{"formula": "trigonal CaAu₆Bi₂", "sg": "P3m1", "xc": "r2SCAN", "nearest-neighbour Au–Au distance [Å]": 2.80, "Au–Bi nearest-neighbor distance [Å]": 3.22, "Ca–Au nearest-neighbor distance [Å]": 3.29}
{"formula": "Sr2RhBiN", "sg": "P4/mmm", "xc": "r²SCAN+rVV10", "Rh–N nearest-neighbor distance [Å]": 1.87, "Sr–N nearest-neighbor distance [Å]": 2.84, "Sr–Bi nearest-neighbor distance [Å]": 3.41}
{"formula": "monoclinic Sr₂AgAu₆Ga", "sg": "C2/m", "xc": "r2SCAN", "Au–Ga nearest-neighbor distance [Å]": 2.57, "Ag–Au nearest-neighbor distance [Å]": 2.75, "Sr–Au nearest-neighbor distance [Å]": 3.25}
{"formula": "trigonal HfZr₃C₂Se₂", "sg": "P3m1", "xc": "r2SCAN", "Hf–C nearest-neighbor distance [Å]": 2.30, "Zr–C nearest-neighbor distance [Å]": 2.33, "Hf–Se nearest-neighbor distance [Å]": 2.77, "Zr–Se nearest-neighbor distance [Å]": 2.79}
{"formula": "rhombohedral K₃La₃PuO₈", "sg": "R3̄m", "xc": "r2SCAN", "Pu–O nearest-neighbor distance [Å]": 2.25, "La–O nearest-neighbor distance [Å]": 2.43, "K–O nearest-neighbor distance [Å]": 2.87}
{"formula": "LaPt2Ge2", "sg": "P21/m", "xc": "r2SCAN", "Pt–Ge nearest-neighbor distance [Å]": 2.50, "La–Pt nearest-neighbor distance [Å]": 3.25}
{"formula": "tetragonal Rb₂CeBr₂Cl₄", "sg": "I4/mmm", "xc": "r²SCAN+rVV10", "Ce–Cl nearest-neighbor distance [Å]": 2.61, "Ce–Br nearest-neighbor distance [Å]": 2.77, "Rb–Br nearest-neighbor distance [Å]": 3.68}
{"formula": "orthorhombic FrCm₂Cl₈", "sg": "Cmmm", "xc": "r²SCAN+rVV10", "nearest-neighbour Cl–Cl distance [Å]": 2.63, "Cm–Cl nearest-neighbor distance [Å]": 2.72, "Fr–Cl nearest-neighbor distance [Å]": 3.63}
{"formula": "monoclinic VO(H₂PO₂)₂·H₂O", "sg": "C2/c", "xc": "r²SCAN+U+rVV10", "H–O nearest-neighbor distance [Å]": 0.97, "H–P nearest-neighbor distance [Å]": 1.40, "P–O nearest-neighbor distance [Å]": 1.52, "V–O nearest-neighbor distance [Å]": 1.60}
{"formula": "monoclinic CrWO₄", "sg": "P2₁/c", "xc": "r²SCAN+U", "W–O nearest-neighbor distance [Å]": 1.95, "Cr–O nearest-neighbor distance [Å]": 1.99}
{"formula": "rhombohedral Ni₂AuSn₂Sb₂", "sg": "R3̄m", "xc": "r2SCAN", "Ni–Sb nearest-neighbor distance [Å]": 2.59, "Ni–Au nearest-neighbor distance [Å]": 2.72, "Ni–Sn nearest-neighbor distance [Å]": 2.81}
{"formula": "orthorhombic Ca₂CuAl", "sg": "Amm2", "xc": "r2SCAN", "Cu–Al nearest-neighbor distance [Å]": 2.42, "Ca–Al nearest-neighbor distance [Å]": 3.11, "Ca–Cu nearest-neighbor distance [Å]": 3.14}
{"formula": "ZrPtCuZn", "sg": "F-43m", "xc": "r2SCAN", "Pt–Zn nearest-neighbor distance [Å]": 2.73, "Zr–Cu nearest-neighbor distance [Å]": 2.73}
{"formula": "CeIn2PuSe4", "sg": "P2/m", "xc": "r²SCAN+rVV10", "Pu–Se nearest-neighbor distance [Å]": 2.93, "Ce–Se nearest-neighbor distance [Å]": 2.97, "In–Se nearest-neighbor distance [Å]": 3.26}
{"formula": "orthorhombic Y₆Cu₂In", "sg": "Immm", "xc": "r2SCAN", "nearest-neighbour Cu–Cu distance [Å]": 2.43, "Y–Cu nearest-neighbor distance [Å]": 2.78, "Y–In nearest-neighbor distance [Å]": 3.11}
{"formula": "orthorhombic Ti₂VB₂", "sg": "Immm", "xc": "r2SCAN", "nearest-neighbour B–B distance [Å]": 1.78, "V–B nearest-neighbor distance [Å]": 2.20, "Ti–B nearest-neighbor distance [Å]": 2.37}